Calculated properties

## adsorbed CH$_3$NC(CH$_3$)O on Ru(10$\bar{1}$5)
rev-vdW-DF2 results
shortest N–Ru bond length between adsorbate and surface: 2.05 Å
shortest O–Ru bond length between adsorbate and surface: 2.02 Å
r$_{max}$(C–N), adsorbate-internal bonds: 1.46 Å
C–C bond length in the adsorbate: 1.50 Å
d_C–O of the adsorbed species: 1.29 Å